Calculated properties

Y₂Si₃O₃N₄ in #4 was studied in G0W0@r2SCAN, where its computed Eg,dir − Eg (G0W0, no excitonic effects) equals 0.53 eV.
Within G0W0@r2SCAN, beta-Zr₂N₂S is found to have a computed Eg,dir − Eg (G0W0, no excitonic effects) of 1.10 eV.
BaInAlTe₄ in #125 was studied in G0W0@r2SCAN, where its computed Eg,dir − Eg (G0W0, no excitonic effects) equals 0.16 eV.
Within G0W0@r2SCAN, KLiS₂O₇ in #2 is found to have a computed Eg,dir − Eg (G0W0, no excitonic effects) of 0.00 eV.